Simulation summary

We ran r2SCAN meta-GGA on AgHfSi2O7 (C2) and found that its net magnetic moment μ is 0.00 Bohr magnetons per atom.